r²SCAN+rVV10 run on Rh3InBi2 (P63/mcm), (0001) surface finished: work function = 4.19 eV
r²SCAN+rVV10 run on Pb3SbTe2 (P-3m1), (01-12) surface finished: work function = 4.84 eV